Task: estimate the HSE06 ΔSCF on r²SCAN+rVV10 geometries result for a surface Hf atom (bonded to 6 O, and to O of the adsorbate; 1.8 Å below the adsorbate-free surface's top heavy atom) beside intact adsorbed H2O2 on monoclinic HfO2(-111) hydroxylated to 2.3 bridged and 2.3 terminal OH groups/nm² (surface coverage 0.76 nm⁻²) (remark: its lab check passed, but had no case like this; less sure for a transition metal in a compound).
Answer: XPS chemical shift of Hf 4f7/2 from the substrate component 0.13 eV

Q: What does PBEsol on rescaled r²SCAN geometries give for a free-standing 0.37 nm thick (101) film of CuAl2 [I4/mcm] (6 atomic layers, both faces Al-terminated and cut 0.34 Å above the next Cu layer, 300 K, current along [010]) (remark: not checked against measurements)?
A: The ballistic conductance per unit width at E − E_F = -0.2 eV is 5.01 G₀/nm, the ballistic conductance per unit width at E − E_F = -0.1 eV is 4.62 G₀/nm, the ballistic conductance per unit width at E − E_F = +0.1 eV is 4.39 G₀/nm and the ballistic conductance per unit width at E − E_F = +0.2 eV is 4.07 G₀/nm.